otherwise H-covered Si(110), reaction SiCl2(g) → SiCl2* (addition to dangling bonds; the Si atom bridges the two sites) at two bonded surface atoms (bare Si and bare Si), 1.25 nm² cell
functional: r²SCAN+rVV10
remark: this method missed its lab check on barriers; no saddle was found
Ea (relative to the path's starting point): 0.00 eV

cleavage of the OsCl₃–O bond in gas-phase OsOCl₃
functional: r²SCAN-D4//ωB97X-D3(BJ)
remark: not checked against measurements
bond dissociation energy (BDE) at 0 K: 5.44 eV

O vacancy with 2 N in place of 2 O beside it near the interface of amorphous HfO₂ on amorphous In₃GaZn₂O₈, 0.5 Å deep in a-In₃GaZn₂O₈, measured from interface 1
functional: HSE06
remark: one site in one model; the defect moves or rebonds away from this site
integrated spin density in charge state +4: 0.00 μB

trigonal Te, Ruᵢ
functional: r²SCAN+rVV10
remark: this charge state isn't settled
net atomic charge of Ru from Bader analysis, defect charge state 0: -0.11 e

initially unpassivated ruthenium (0001) surface with oxygen adsorbed to an areal density of 4.0 atoms/nm², reaction H2O(g) → O(surface) + H2(g), periodic surface cell, 0.76 nm² in area
functional: RPBE//r²SCAN+rVV10
remark: r2SCAN+rVV10 missed its lab check
mean reaction energy between zero coverage and this coverage: -0.25 eV

La-substituted polar orthorhombic ZrO₂ with La on 6.25% of cation sites, having compensating vacancies on 1.56% and uncompensated vacancies on 1.56% of its O sites, stress-free, single Zr₃₀La₂O₆₂ special quasirandom structure, collective polarization reversal through the Pbcm intermediate with oxygen crossing the cation planes
functional: r²SCAN+rVV10
remark: an electronic state is unsure
transition-state volume per cation: 33.70 Å3

Al(N(CH3)2)2(EtCp) adsorbed on Al/Co-terminated CoAl(110)
functional: RPBE//rev-vdW-DF2
remark: the same calculation in rev-vdW-DF2 missed its lab check
binding energy to the surface (negative if bound): -0.64 eV
energy of formation from Al(s), CH₄(g), NH₃(g) and H₂(g): 11.84 eV

missing oxygen atom in a low-density amorphous InGaZnO₄ network of 4.75 g/cm³, sample average, EF set to the CBM, μ = ½E(O₂)
functional: HSE06
remark: a learned potential made the glass; not checked against measurements
formation energy of the energetically most favourable site, charge +2: 2.78 eV
formation energy of the energetically most favourable site, charge 0: 2.39 eV

4H-SiC, Pt_C, 4H, C(k) site, neutral charge state, defect concentration 1×10²⁰ cm⁻³
functional: PBEsol (partly with r²SCAN force constants) + T-matrix and Boltzmann transport
remark: the same calculation in r2SCAN missed its lab check; from a small supercell, whose images affect the defect strongly
average rate of phonon scattering by defects at 2 THz from bond-stiffness changes alone: 0.38 ns⁻¹
average rate of phonon scattering by defects at 3 THz from bond-stiffness changes alone: 2.3 ns⁻¹
average rate of phonon scattering by defects at 4 THz from bond-stiffness changes alone: 10 ns⁻¹
average rate of phonon scattering by defects at 6 THz from bond-stiffness changes alone: 150 ns⁻¹
average rate of phonon scattering by defects at 8 THz from bond-stiffness changes alone: 130 ns⁻¹
average rate of phonon scattering by defects at 12 THz from bond-stiffness changes alone: 110 ns⁻¹

non-crystalline Ga-Zn oxide of metal composition Ga:Zn = 2:1, O atom (bonded to 2 Ga and 1 Zn at 1.83 to 1.95 Å), undefected host, quenched structure no. 1
functional: r²SCAN with semicore states
remark: such values missed their lab check; a learned potential made the glass
nuclear quadrupole coupling constant C_Q of ¹⁷O: 5.52 MHz

α-quartz SiO2 (P3221), P on O's site, net spin 0 μB at charge +3 and 1 μB at charge +2
functional: HISS
remark: it has rearranged away from the named sites; one charge is never the lowest (negative U); a lower electronic state was found; an unsure charge correction; one vibration describes it poorly; such barriers missed their lab check, and real ones can be far lower
Marcus barrier height for electron trapping at the defect with charge +3: 2.17 eV
classical hole-capture energy barrier from the crossing of the configuration-coordinate curves, initial charge +2: 0.04 eV
hole capture barrier from Marcus theory (initial charge state +2): 0.04 eV

gaseous HfClBr3, name: tribromochlorohafnium
functional: binary-encounter-Bethe (BEB) theory on Hartree-Fock orbitals with an ωB97M-V threshold
remark: not checked against measurements; Hartree-Fock's electronic state may differ from DFT's
total electron ionization cross section at 12 eV: 0.173 Å²
total electron ionization cross section at 15 eV: 2.48 Å²
total electron ionization cross section at 20 eV: 7.31 Å²
total electron ionization cross section at 30 eV: 12.9 Å²
total electron ionization cross section at 50 eV: 16.9 Å²
total electron ionization cross section at 70 eV: 17.5 Å²

anion-doped polar o-Hf₀.₅Zr₀.₅O₂ with 3.12% of the anion sites occupied by N and 1.56% of the O sites vacant as charge compensation, zero pressure, single Hf₁₆Zr₁₆O₆₁N₂ SQS realization, uniform (no nucleation or domain walls) switching through the tetragonal phase
functional: r2SCAN
remark: the same calculation in r2SCAN+rVV10 missed its lab check; real films switch at far lower fields
intrinsic coercive field from the maximum slope of the switching path, forward: 12.6 MV/cm
ideal coercive field from the steepest point of the switching energy profile, backward: 9.3 MV/cm

AlMe2Cl adsorbed on Si0.5Ge0.5(100)-(2×1), with one H on each dimer atom, 0.82 intact molecules per nm²
functional: ωB97M-V//r²SCAN+rVV10
remark: not checked against measurements; one random arrangement of the alloy; counts from the monomer, though the vapour can be largely dimers
ΔE_ads (negative means binding): -0.70 eV

gas-phase dissociative ionization e⁻ + AlMe2(AsH3) → AlMe(AsH3)⁺ + CH3 + 2 e⁻
functional: CCSD(T)//ωB97X-D3(BJ)
remark: not checked against measurements
minimum energy thermochemically required for the reaction at 0 K: 8.86 eV

β-Si₃N₄(0001) surface terminated with 6.0 OH nm⁻² and 6.0 NH nm⁻², reaction O-H* + MoCp2H2 → O-MoH2(C5H5)* + CpH (MoCp2H2 = bis(cyclopentadienyl)dihydridomolybdenum), 1.50 nm² supercell, gas pressure 10 Pa
functional: transition-state theory on ωB97M-V//r²SCAN+rVV10
remark: r2SCAN+rVV10 missed its lab check on sticking probabilities; the slab has a lower form
log10 of the site-normalised net rate (s⁻¹) at 150 °C, parallel reactions not considered: -14.2
log10 of the site-normalised net rate (s⁻¹) at 250 °C, parallel reactions not considered: -11.7
log10 of the site-normalised net rate (s⁻¹) at 350 °C, parallel reactions not considered: -10.0
log10 of the site-normalised net rate (s⁻¹) at 450 °C, parallel reactions not considered: -8.8

zinc-blende GaP, H_P, under the most favourable growth conditions for the dopant, Δμ_H = -0.71 eV and Δμ_P = -1.05 eV relative to the elemental phases
functional: r²SCAN with HSE06 band edges
remark: not checked against measurements
formation energy at the VBM for charge state +2: 1.64 eV
formation energy at the VBM for charge state +1: 2.46 eV
formation energy at the VBM for charge state 0: 3.12 eV
formation energy at the VBM for charge state -1: 4.63 eV
formation energy at the VBM for charge state -2: 6.36 eV
formation energy with the Fermi level at midgap: 3.12 eV

VC (Fm3̄m)
functional: r²SCAN+rVV10 on rescaled r²SCAN geometries
remark: run without spin, though r2SCAN would give the crystal moments
formation energy per atom: -0.59 eV atom⁻¹
experiment: formation enthalpy = -24.35 kcal/mol, or -0.528 eV/atom (298 K, sample of questionable purity and stoichiometry, combustion calorimetry)

single gas-phase pair of neutral F and Ca atoms, different orbitals for different spins, lowest state found
functional: scalar-relativistic r²SCAN
S² expectation value at an internuclear distance of 0.125 Å: 0.75
S² expectation value at an internuclear distance of 0.15 Å: 0.75
S² expectation value at an internuclear distance of 0.2 Å: 0.75
S² expectation value at an internuclear distance of 0.25 Å: 0.75
S² expectation value at an internuclear distance of 0.3 Å: 0.76
S² expectation value at an internuclear distance of 0.35 Å: 0.76

gaseous MoCl3(OMe), name: trichloro(methoxo)molybdenum
functional: binary-encounter-Bethe (BEB) theory on Hartree-Fock orbitals with an ωB97M-V threshold
remark: not checked against measurements; Hartree-Fock's electronic state may differ from DFT's
total electron ionization cross section at 10 eV: 0.105 Å²
total electron ionization cross section at 12 eV: 0.287 Å²
total electron ionization cross section at 15 eV: 1.58 Å²
total electron ionization cross section at 20 eV: 5.39 Å²
total electron ionization cross section at 30 eV: 10.9 Å²
total electron ionization cross section at 50 eV: 15.6 Å²

bare W(110) substrate, ordered monolayer of the thiol C8H18S (R-SH → RS* + ½ H2, R = octyl), coverage 4.04 molecules nm⁻², 2 per surface cell
functional: r²SCAN+rVV10 on rev-vdW-DF2 geometries
remark: not checked against measurements
energy change per molecule on reaction of the gas with the uncoated surface (negative if energy is released): -3.15 eV
bare-surface work function Φ0: 5.02 eV

single Na atom on free-standing monolayer 1H-MoSe₂ with a single Mo vacancy
functional: rev-vdW-DF2 on r²SCAN+rVV10 geometries
remark: not checked against measurements; leaving the opening costs more
penetration barrier through the sheet from the landing site: 0.94 eV
out-of-plane migration barrier through the layer, starting at the deepest site: 0.99 eV

T-phase (P42/nmc) ZrO₂ (100) film with 8 layers of metal ions and vacuum on both sides, hkl in the 3.6 × 3.6 × 5.2 Å cell setting, 1 NH₃/37 Å² adsorbed on each face
functional: r²SCAN+rVV10
remark: not checked against measurements; it may have no barrier to the lower form; sensitive to the arrangement of H; only metastable
cation interlayer distance d_7,8, counted from the higher-vacuum-level face: 1.458 Å

Mo(110) surface with a 1/2 ML (2×1) oxygen overlayer in threefold sites, I atom (bonded to Hf) of intact adsorbed HfI4, 0.89 nm⁻² coverage
functional: RPBE ΔSCF on r²SCAN+rVV10 geometries
remark: its lab check passed, but had no case like this; a charge-transfer final state, so the main line may lie higher
iodine 3d5/2 electron binding energy below the Fermi level after calibration against a single experimental peak: 619.39 eV